DFT results

Y2NiZn in P4/mmm | AM05 | mean atomic volume 20.2 A^3/atom
CH3SiNO in Pnma, -1% equibiaxial strain in (001) | rVV10 | mean atomic volume 12.0 A^3/atom
InAl2N2Sb in P3m1 | r2SCAN+rVV10 | mean atomic volume 17.8 A^3/atom
CoAg7 in Fm-3m | MS1 (remark: not the ground state) | mean atomic volume 16.3 A^3/atom
Cs4AuI2Cl in P-1 | PET-MAD-S 1.6 (machine-learned potential) | mean atomic volume 51.7 A^3/atom
NaMg2InSe4 in Aem2 | PBEsol | mean atomic volume 28.1 A^3/atom
Ba4Mg3Li in P4/mmm | r2SCAN+SOC | mean atomic volume 42.6 A^3/atom
Pt3Ge in I4/mcm | PBEsol | mean atomic volume 15.0 A^3/atom